DFT results

| Compound | Symmetry | Case | Theory | Remark | Result |
|---|---|---|---|---|---|
| 4H-silicon carbide | - | complex formed by chlorine substituting for carbon and hydrogen in an interstitial position (Cl_{C}–Hᵢ), 4H structure, charge state 0, at the carbon site coordinated by 4 silicon atoms at 1.88 to 1.90 Å | r2SCAN meta-GGA | such values missed their lab check; the frozen core may make Si's shifts 10 to 20% too large | Si 2p XPS binding energy shift from the pristine host (initial-state approximation, one atom 0.5 Å away from the defect center) 0.12 eV; initial-state contribution to the Si 2p XPS binding-energy shift from the pristine crystal, averaged over 3 atoms 3.1 Å from the defect centre 0.10 eV; initial-state Si 2p core-level binding-energy shift relative to the perfect crystal (single atom 3.4 Å from the defect center, lower value of the 2 inequivalent sites at that distance) 0.94 eV; Si 2p BE(defective) − BE(pristine), initial state only, single atom, higher-valued of 2 kinds of site at 3.4 Å from the defect centre 1.00 eV; Si 2p XPS binding energy shift from the pristine host (initial-state approximation, one atom 3.8 Å away from the defect center) -0.60 eV |
| β-silicon nitride | - | complex formed by magnesium substituting for silicon and a nitrogen vacancy (Mg_{Si}–V_{N}), charge q = -1, host site N (CN 3, d(N–Si) = 1.73 Å) | r2SCAN meta-GGA | such values missed their lab check; the frozen core may make Si's shifts 10 to 20% too large | initial-state contribution to the Si 2p XPS binding-energy shift from the pristine crystal, averaged over 2 atoms 2.2 Å from the defect centre 0.00 eV; initial-state contribution to the Si 2p XPS binding-energy shift from the pristine crystal, averaged over 2 atoms 3.1 Å from the defect centre -1.05 eV; Si 2p XPS binding energy shift from the pristine host (initial-state approximation, one atom 3.4 Å away from the defect center) -0.95 eV; initial-state contribution to the Si 2p XPS binding-energy shift from the pristine crystal, averaged over 2 atoms 3.7 Å from the defect centre -1.01 eV |
| alpha-quartz silica | - | complex formed by germanium substituting for silicon and fluorine in an interstitial position (Ge_{Si}–Fᵢ), q = -1 | r2SCAN meta-GGA | such values missed their lab check | Si 2p XPS binding energy shift from the pristine host (initial-state approximation, one atom 4.0 Å away from the defect center) -1.11 eV |
| orthorhombic disilicon dinitride oxide (Si₂N₂O) | Cmc2₁ | complex formed by boron substituting for silicon and an oxygen vacancy (B_{Si}–V_{O}), q = -1 | r2SCAN meta-GGA | such values missed their lab check; the frozen core may make Si's shifts 10 to 20% too large | Si 2p XPS binding energy shift from the pristine host (initial-state approximation, one atom 2.3 Å away from the defect center) -2.31 eV; Si 2p XPS binding energy shift from the pristine host (initial-state approximation, one atom 2.9 Å away from the defect center) -0.54 eV; initial-state Si 2p core-level binding-energy shift relative to the perfect crystal (single atom 3.1 Å from the defect center, lower value of the 2 inequivalent sites at that distance) -0.55 eV; average initial-state Si 2p core-level shift (CLS, binding-energy scale) from pristine bulk for 2 atoms in the shell 3.1 Å from the defect center, higher in value of the shell's 2 environments -0.46 eV; Si 2p XPS binding energy shift from the pristine host (initial-state approximation, one atom 3.2 Å away from the defect center) -0.53 eV; Si 2p XPS binding energy shift from the pristine host (initial-state approximation, one atom 3.4 Å away from the defect center) -0.55 eV |
| silicon (Si) | - | complex formed by a substitutional germanium atom and a substitutional antimony atom (Ge_{Si}–Sb_{Si}), q = +1 | r2SCAN meta-GGA | such values missed their lab check; one k-point can split like atoms by about 0.3 eV; the frozen core may make Si's shifts 10 to 20% too large | initial-state contribution to the Si 2p XPS binding-energy shift from the pristine crystal, averaged over 3 atoms 3.0 Å from the defect centre 0.37 eV; initial-state contribution to the Si 2p XPS binding-energy shift from the pristine crystal, averaged over 3 atoms 3.2 Å from the defect centre 0.62 eV; initial-state contribution to the Si 2p XPS binding-energy shift from the pristine crystal, averaged over 5 atoms 4.0 Å from the defect centre 0.28 eV; initial-state contribution to the Si 2p XPS binding-energy shift from the pristine crystal, averaged over 2 atoms 4.1 Å from the defect centre 0.32 eV; initial-state contribution to the Si 2p XPS binding-energy shift from the pristine crystal, averaged over 3 atoms 4.8 Å from the defect centre 0.21 eV |
| zircon-type hafnium silicate | - | hydrogen in an interstitial position (Hᵢ), q = -1 | r2SCAN meta-GGA | such values missed their lab check; the frozen core may make Si's shifts 10 to 20% too large | initial-state contribution to the Si 2p XPS binding-energy shift from the pristine crystal, averaged over 2 atoms 1.6 Å from the defect centre -0.39 eV |
| zinc-blende SiGe | - | tin substituting for germanium (Sn_{Ge}), ordered alloy, charge state 0 | r2SCAN meta-GGA | such values missed their lab check; metastable, as the same atoms form a lower defect; one k-point can split like atoms by about 0.3 eV; the frozen core may make Si's shifts 10 to 20% too large | initial-state contribution to the Si 2p XPS binding-energy shift from the pristine crystal, averaged over 4 atoms 2.5 Å from the defect centre -0.16 eV; initial-state contribution to the Si 2p XPS binding-energy shift from the pristine crystal, averaged over 4 atoms 4.6 Å from the defect centre 0.02 eV |